DFT results

RuZn4 [I4/m], (110) surface, 13.2 Å film by HISS (remark: doubtful: it includes the strain energy of another functional's geometry) -> surface energy 1.04 J/m^2